formula, case, theory, remark, separation of the titanium atom from its closest neighbor [Å]
interstitial Ti in amorphous Si2N2O, "net charge 0, mean of per-cell minimum-energy sites", r2SCAN, this method missed its lab check; a learned potential made the glass; the guest binds to a flaw of the glass in some cells, 1.90